DFT results

At the B3LYP-D4/C-PCM with no outer waters level, aqueous [CdF2(H2O)4] (distorted octahedral, singlet) shows a smallest bond length between Cd and F of 2.138 angstrom, a longest Cd–F bond length of 2.197 angstrom, a d_min(Cd–OH2) of 2.369 angstrom and a longest Cd–water bond distance of 2.550 angstrom.